DFT results

According to r2SCAN+rVV10, Ba2CaLaSb3 (Pnma) has a density of 5.03 g/cm³, an energy above competing phases of 68 meV/atom and a cohesive energy of 4.06 eV/atom. In experiments on Y2Ti2O7 (Fd-3m), the density is 5030 kg/m³, or 5.03 g/cm³. At the DFT (r2SCAN) level, yttrium dititanate (P21, no. 4) shows a density of 4.98 g/cm³ and a cohesive energy of 7.06 eV/atom. According to DFT (r2SCAN), KNaZnO2 (C2/m, no. 12) has a density of 3.57 g/cm³, an energy above competing phases of 28 meV/atom and a cohesive energy of 3.31 eV/atom. At the r2SCAN+rVV10 level, PbPdF8 (P-1, no. 2) shows a density of 6.05 g/cm³, an energy above competing phases of 19 meV/atom and a cohesive energy of 3.19 eV/atom. According to r2SCAN+rVV10, RbRhTe2 (R-3m, no. 166) has a density of 6.37 g/cm³, an energy above competing phases of 18 meV/atom and a cohesive energy of 3.63 eV/atom. At the DFT (r2SCAN) level, KCaIrH6 (F-43m, no. 216) shows a density of 4.33 g/cm³, an energy above competing phases of -14 meV/atom and a cohesive energy of 3.28 eV/atom. At the DFT (r2SCAN) level, Ti3B2C2 (R-3m) shows a density of 4.74 g/cm³, an energy above competing phases of 10 meV/atom, a cohesive energy of 6.98 eV/atom and a states at Fermi level of 0.13 per eV per atom. At the r2SCAN+rVV10 level, Cs2Sn2S5 (C2/c, no. 15) shows a density of 3.64 g/cm³, an energy above competing phases of 11 meV/atom and a cohesive energy of 3.59 eV/atom. According to DFT (r2SCAN), Y3CSb (Pm-3m, no. 221) has a density of 5.76 g/cm³, an energy above competing phases of 51 meV/atom, a cohesive energy of 5.28 eV/atom and a states at Fermi level of 0.55 per eV per atom. At the r2SCAN+rVV10 level, Ba3LaSbSe3 (P4/mmm) shows a density of 5.28 g/cm³ and a cohesive energy of 4.87 eV/atom. According to DFT (r2SCAN), Li2ZnMo2N4 (P3m1, no. 156) has a density of 6.32 g/cm³, an energy above competing phases of 22 meV/atom and a cohesive energy of 4.50 eV/atom. At the DFT (r2SCAN) level, ordered W0.25Mo0.75C (P-6m2, no. 187) shows a density of 10.42 g/cm³, an energy above competing phases of 1 meV/atom, a cohesive energy of 7.08 eV/atom and a states at Fermi level of 0.19 per eV per atom. At the DFT (PBEsol) level, LaY (R-3m, no. 166) shows a density of 5.79 g/cm³ and a states at Fermi level of 1.59 per eV per atom. According to DFT (r2SCAN), SrCuSn3 (I4mm) has a density of 6.51 g/cm³, a cohesive energy of 3.43 eV/atom and a states at Fermi level of 0.259 per eV per atom. As measured, LaSi (Pnma) has a density of 5.43 g/cm³ (X-ray). According to DFT (r2SCAN), FeB-type lanthanum monosilicide has a density of 5.35 g/cm³, an energy above competing phases of 13 meV/atom and a states at Fermi level of 0.81 per eV per atom. According to r2SCAN+rVV10, SrZnH (Pnma) has a density of 4.17 g/cm³, an energy above competing phases of 115 meV/atom, a cohesive energy of 2.34 eV/atom and a states at Fermi level of 0.28 per eV per atom. According to DFT (PBEsol), SrAl6Si4 (R-3c, no. 167) has a density of 3.02 g/cm³ and a states at Fermi level of 0.51 per eV per atom. According to DFT (r2SCAN), Mg2NbB4 (Immm, no. 71) has a density of 4.14 g/cm³, a cohesive energy of 5.28 eV/atom and a states at Fermi level of 0.174 per eV per atom. According to r2SCAN+rVV10, CsRbSiTe3 (C2/m) has a density of 4.16 g/cm³, an energy above competing phases of 7 meV/atom and a cohesive energy of 3.14 eV/atom. In experiments on TiO(SO4) (phase not stated), the density is 2.96 g/cm³. At the r2SCAN+rVV10 level, titanyl sulfate (Pnma, no. 62) shows a density of 3.21 g/cm³, an energy above competing phases of 23 meV/atom and a cohesive energy of 5.42 eV/atom. At the DFT (r2SCAN) level, Cs2CrCl6 (I4/mmm, no. 139) shows a density of 3.24 g/cm³, an energy above competing phases of 34 meV/atom and a cohesive energy of 3.15 eV/atom. According to DFT (PBEsol), Li3BaC2 (C2/m, no. 12) has a density of 2.60 g/cm³ and a states at Fermi level of 0.28 per eV per atom. At the r2SCAN+rVV10 level, In4Ge3Se5I2 (P3m1, no. 156) shows a density of 5.42 g/cm³, an energy above competing phases of 39 meV/atom and a cohesive energy of 3.28 eV/atom. According to DFT (r2SCAN), SrPbS2 (P4/mmm) has a density of 5.50 g/cm³, an energy above competing phases of -6 meV/atom and a cohesive energy of 4.21 eV/atom.